Computed values

Within PBEsol, MgMnTe2 (space group R3m) (remark: not the ground state; doubtful: it includes the strain energy of another functional's geometry) is found to have an energy of formation of -0.34 eV/atom.

Within LDA, Li6S2HBr (space group C2) (remark: doubtful: it includes the strain energy of another functional's geometry) is found to have an energy of formation of -1.19 eV/atom.

Within PBE, MgCdZn6S8 (space group P-42m) is found to have an energy of formation of -0.85 eV/atom.

IrNiSi4 (space group R-3m) was studied in PBE, where its energy of formation equals -0.40 eV/atom.

AuBiF4 (space group Cmmm) was studied in RPBE (remark: doubtful: it relaxed to a cell whose proportions differ from the given one's by over 8%), where its energy of formation equals -1.64 eV/atom.

FeCuSi2 (space group Pmn2_1) was studied in PBEsol, where its energy of formation equals -0.25 eV/atom.

Ag2MgGeS4 (space group I-4) was studied in PBEsol, where its energy of formation equals -0.55 eV/atom.

Within r2SCAN+rVV10, PbWSe4 (space group I4_1/a) is found to have an energy of formation of -0.30 eV/atom.

Within r2SCAN+D4, Cs3Bi (space group Fm-3m) (remark: doubtful: it includes the strain energy of another functional's geometry) is found to have an energy of formation of -0.48 eV/atom.

Hf2SeSCl4 (space group P4/mmm) was studied in PET-MAD-S 1.6 (machine-learned potential), where its energy of formation equals -1.67 eV/atom.

Within r2SCAN, W3Re (space group P4/mmm) is found to have an energy of formation of 0.03 eV/atom.

PtPd2NiSi4 (space group P4mm) was studied in MACE-MPA-0 (machine-learned potential), where its energy of formation equals -0.49 eV/atom.

ScIn2GaO6 (space group R3) was studied in MACE-MPA-0 (machine-learned potential), where its energy of formation equals -2.25 eV/atom.

Li4SrSe2Br2 (space group P4/mmm) was studied in PET-OMAD-S (machine-learned potential), where its energy of formation equals -1.48 eV/atom.

CuGaSSe (space group Cc) was studied in PBE (remark: doubtful: it includes the strain energy of another functional's geometry), where its energy of formation equals -0.51 eV/atom.

Ga2Al2N3P (space group Pm) was studied in PBE+D3(BJ) (remark: doubtful: it includes the strain energy of another functional's geometry), where its energy of formation equals -0.71 eV/atom.